| crystal | symmetry | method | energy of mixing from GaN and AlN in the P42/mnm structure [meV/atom] |
|---|---|---|---|
| Ga3AlN4 | Amm2, #38 | RPA@r²SCAN | 4.563 |